DFT results

At the LAK level, LiMgPtPb in F-43m shows an electronic density of states near the Fermi level (within about 0.2 eV) of 0.256 states/eV per atom and a mean Fermi speed of 10.07 10⁵ m/s.

According to DFT-r2SCAN, monoclinic ordered Cu₂SiTe₀.₅Se₂.₅ in #8 has a V/N of 21.6 A^3/atom.

At the DFT-PBEsol level, tetragonal B₄P₃As in #121 (-3% [001] uniaxial strain) shows a lattice parameter a of 4.613 Å, a c-axis length of 8.889 Å, a calculated density of 3.706 g/cc, a mean nearest-neighbour distance of 1.957 Å, a shortest bond length from As to its first coordination sphere of 2.042 Å and a distance from As to its farthest first-shell neighbor of 2.042 Å.

According to DFT-r2SCAN, rhombohedral ordered In₀.₄Ga₀.₆N in #160 (+1% [11-20] uniaxial strain) has a strain energy per atom of 0.803 meV atom⁻¹ and a uniaxial stress (tension positive) of 2.053 GPa.

At the rev-vdW-DF2 level, trigonal Zr₃SSe₃Te₂ in #156 shows an electronic density of states near the Fermi level (within about 0.2 eV) of 0.252 states/eV per atom.

As measured, unstrained CdS (wurtzite, P63mc) has an electron mass of 0.208 m_e. At the DFT-PBEsol level, hawleyite (cadmium(II) sulfide) (+0.75% shear, axes [110] and [001]) shows a conduction-band effective mass of 0.11 m0.

According to r2SCAN+SOC, tetragonal Ag₆HgGa in #123 has an electronic density of states near the Fermi level (within about 0.2 eV) of 0.307 states/eV per atom.

At the DFT-r2SCAN level, monoclinic Ge₁₀SiC in #8 (P = 4 GPa) shows a distance from C to its farthest first-shell neighbor of 2.178 Å and a volumetric change of -4.400 %.